Calculated properties

[r2SCAN] NiPdAs (space group P-62m), (0001) surface, ending in Ni3As2 over Pd3As and, on the other side, ending in Pd3As over Ni3As2: averaged surface energy E_surf = 1.07 J m⁻², directionally averaged mean tensile surface stress f = 1.6 N/m
[r2SCAN] face-centered cubic Pt, (100)-oriented surface, outermost layer Pt, subsurface Pt: surface energy = 2.1 J m⁻²; vs observed: Pt (Fm-3m): mean surface energy 2.28 J/m² (at the melting point)
[r2SCAN+rVV10 with HSE06 band edges] C15H10Cl2O (space group P-1), C vacancy, site 2i at 0.42 0.48 0.32, in equilibrium with the phases into which the crystal would decompose: defect formation energy with E_F halfway between the VBM and CBM = 0.73 eV
[HSE06] Sr2Mn2SnO8 (space group C2/m), (31-1) surface, ending in 2 O over Mn, from the bulk band edges: conduction band minimum below the vacuum level = 3.3 eV
[r2SCAN with HSE06 band edges] K₃Ge(OH)S₃·H₂O (space group P-1), Co_{Ge}: (0/+) CTL above the VBM = 0.68 eV, (0/+) CTL below the CBM = 3.60 eV, (−/0) CTL above the VBM = 1.81 eV, (−/0) CTL below the CBM = 2.46 eV, (2−/−) CTL above the VBM = 3.13 eV, (2−/−) CTL below the CBM = 1.15 eV
[r2SCAN+rVV10] Bi₂Sn₂Te₅ (space group P-3m1): calculated fundamental gap including spin–orbit effects = 0.00 eV
[r2SCAN] cubic BaSnO₃ (space group Pm-3m), (110)-oriented surface, outermost layer half a layer of O, subsurface BaSnO, from the bulk band edges: IP = 6.8 eV; vs observed: BaSnO3 (Pm-3m): ionisation energy 7.01 eV
[r2SCAN+rVV10] C (space group R-3m): exfoliation energy = 15.7 meV/Å², E_exf per atom = 19 meV/atom, single-layer ionization energy (IE) = 5.35 eV, χ (monolayer) = 4.39 eV
[r2SCAN+rVV10] Cu₂HgSiTe₃S (space group Cm), (11-1)-oriented surface, outermost layer half a layer of Hg, subsurface Te, from the bulk band edges: IP = 4.5 eV
[r2SCAN with HSE06 band edges] rhombohedral LaGaO₃, Oᵢ (remark: further charges may be stable): (2−/0) CTL above the VBM = 2.94 eV, (2−/0) CTL below the CBM = 2.53 eV
[HSE06] Sr₂CaBi₂ (space group P-3m1), (10-10)-oriented surface, outermost layer half a layer of Ca, subsurface SrBi, from the bulk band edges: IP = 2.8 eV
[r2SCAN+rVV10 with HSE06 band edges] α-MoO₃, Oᵢ, chemical potentials set by the host's decomposition products: defect formation energy of the +2 charge state for E_F at the valence band edge = 0.34 eV, defect formation energy of the +1 charge state for E_F at the valence band edge = 0.42 eV, defect formation energy of the 0 charge state for E_F at the valence band edge = 2.16 eV, defect formation energy of the -1 charge state for E_F at the valence band edge = 5.63 eV, defect formation energy of the -2 charge state for E_F at the valence band edge = 7.78 eV
[r2SCAN] Mg6HfS8 (space group Fm-3m), (210) surface, ending in Mg4S4 over Mg2HfS4, from the bulk band edges: conduction band minimum below the vacuum level = 3.1 eV
[r2SCAN+rVV10] Ba(OH)₂·H₂O (space group Pmc2₁), (120)-oriented surface, outermost layer H, subsurface H and Ba: outward shift δz of outer H atoms with respect to mid-slab = 0.12 angstrom
[r2SCAN with HSE06 band edges] Cu₃NbSe₂S₂ (space group Cmm2), F_{Se}: number of unpaired electrons per defect of charge +1 = 0.00, number of unpaired electrons per defect of charge 0 = 1, number of unpaired electrons per defect of charge -1 = 0.00
[r2SCAN with HSE06 band edges] orthorhombic Ag₂SO₄, Li_{Ag}, under the most favorable growth conditions for the defect: defect formation energy with E_F halfway between the VBM and CBM = 0.35 eV